Computed values

## AmTa2O7 [C2/m, #12]
DFT (r2SCAN) results
electron occupation of the 6d subshell per americium atom: 1.2
barycentre of the filled part of the Am 6d band referenced to the valence band edge Ev: -3.85 eV
electron occupation of the 5f subshell per americium atom: 5.9
barycentre of the filled part of the Am 5f band referenced to the valence band edge Ev: -1.33 eV
electron occupation of the 5d subshell per tantalum atom: 2.3
barycentre of the filled part of the Ta 5d band referenced to the valence band edge Ev: -4.56 eV

## LaYFe10 [Pmmm, #47]
DFT (r2SCAN) results
electron occupation of the 3d subshell per iron atom: 6.7
occupied Fe 3d band center relative to the Fermi level: -2.45 eV

## Cs2KBi2Cl9 [P321, #150]
r2SCAN+rVV10 results
electron occupation of the 6p subshell per bismuth atom: 1.9
electron occupation of the 3p subshell per chlorine atom: 5.5
barycentre of the filled part of the Cl 3p band referenced to the valence band edge Ev: -1.86 eV

## C22H28I4N4O2PtS2 [P-1, #2]
r2SCAN+rVV10 results
electron occupation of the 2p subshell per carbon atom: 2.7
barycentre of the filled part of the C 2p band referenced to the valence band edge Ev: -5.21 eV
electron occupation of the 2p subshell per oxygen atom: 4.6
barycentre of the filled part of the O 2p band referenced to the valence band edge Ev: -4.16 eV
electron occupation of the 3p subshell per sulfur atom: 4.2
barycentre of the filled part of the S 3p band referenced to the valence band edge Ev: -3.00 eV

## Cs2CuH4F10 [P2_1/c, #14]
DFT (r2SCAN) results
electron occupation of the 2p subshell per fluorine atom: 5.6
barycentre of the filled part of the F 2p band referenced to the valence band edge Ev: -2.06 eV

## BaCu2Ga2Al [Cmcm, #63]
DFT (r2SCAN) results
electron occupation of the 4p subshell per gallium atom: 2.7
occupied Ga 4p band center relative to the Fermi level: -2.95 eV
electron occupation of the 3p subshell per aluminum atom: 2.6
occupied Al 3p band center relative to the Fermi level: -3.42 eV

## C4H10Cl2S2Zn [P21/c]
r2SCAN+rVV10 results
electron occupation of the 3p subshell per chlorine atom: 5.7
barycentre of the filled part of the Cl 3p band referenced to the valence band edge Ev: -1.31 eV

## TiTaN [Pnma, #62]
DFT (r2SCAN) results
electron occupation of the 3d subshell per titanium atom: 2.6
occupied Ti 3d band center relative to the Fermi level: -2.84 eV
electron occupation of the 5d subshell per tantalum atom: 3.8
occupied Ta 5d band center relative to the Fermi level: -2.34 eV
electron occupation of the 2p subshell per nitrogen atom: 4.1
occupied N 2p band center relative to the Fermi level: -5.84 eV

## YbNiGa [Pnma]
DFT (r2SCAN) results
electron occupation of the 5d subshell per ytterbium atom: 2.0
occupied Yb 5d band center relative to the Fermi level: -3.09 eV
electron occupation of the 4f subshell per ytterbium atom: 13.6
occupied Yb 4f band center relative to the Fermi level: -0.37 eV
electron occupation of the 3d subshell per nickel atom: 8.9
occupied Ni 3d band center relative to the Fermi level: -1.77 eV

## Ti4Mo2C3As3 [C2/c, #15]
DFT (r2SCAN) results
electron occupation of the 3d subshell per titanium atom: 2.9
occupied Ti 3d band center relative to the Fermi level: -2.93 eV
electron occupation of the 4d subshell per molybdenum atom: 5.1
occupied Mo 4d band center relative to the Fermi level: -3.56 eV
electron occupation of the 2p subshell per carbon atom: 3.3
occupied C 2p band center relative to the Fermi level: -4.21 eV

## spodiosite-type Ca2CrO4Cl
r2SCAN+U results
electron occupation of the 3d subshell per chromium atom: 3.9
barycentre of the filled part of the Cr 3d band referenced to the valence band edge Ev: -4.94 eV
electron occupation of the 3p subshell per chlorine atom: 5.7
barycentre of the filled part of the Cl 3p band referenced to the valence band edge Ev: -2.89 eV
electron occupation of the 2p subshell per oxygen atom: 5.0
barycentre of the filled part of the O 2p band referenced to the valence band edge Ev: -3.94 eV

## K2Li2GeO4 [P-1]
DFT (r2SCAN) results
electron occupation of the 2p subshell per oxygen atom: 5.2
barycentre of the filled part of the O 2p band referenced to the valence band edge Ev: -1.43 eV

## SrZnOSe [Cmc2_1, #36]
DFT (r2SCAN) results
electron occupation of the 3d subshell per zinc atom: 9.9
barycentre of the filled part of the Zn 3d band referenced to the valence band edge Ev: -5.49 eV
electron occupation of the 2p subshell per oxygen atom: 5.4
barycentre of the filled part of the O 2p band referenced to the valence band edge Ev: -2.24 eV
electron occupation of the 4p subshell per selenium atom: 5.3
barycentre of the filled part of the Se 4p band referenced to the valence band edge Ev: -1.50 eV

## ordered Mg0.5Zn0.5Te [Pna2_1, #33]
r2SCAN+rVV10 results
electron occupation of the 3d subshell per zinc atom: 10
barycentre of the filled part of the Zn 3d band referenced to the valence band edge Ev: -6.54 eV
electron occupation of the 5s subshell per tellurium atom: 1.9
barycentre of the filled part of the Te 5s band referenced to the valence band edge Ev: -10.58 eV
electron occupation of the 5p subshell per tellurium atom: 5.2
barycentre of the filled part of the Te 5p band referenced to the valence band edge Ev: -1.92 eV

## Ag2CdSnS4 [Pm, #6]
r2SCAN+rVV10 results
electron occupation of the 5p subshell per tin atom: 1.9
electron occupation of the 3p subshell per sulfur atom: 4.9
occupied S 3p band center relative to the Fermi level: -3.23 eV

## Co4PdIn5 [P4/mmm, #123]
DFT (r2SCAN) results
electron occupation of the 5p subshell per indium atom: 2.3
occupied In 5p band center relative to the Fermi level: -4.06 eV